Within mBJ, Sn3N4 (space group P31c) (remark: doubtful) is found to have a m_h* (harmonic average over directions) of 1.764 m0.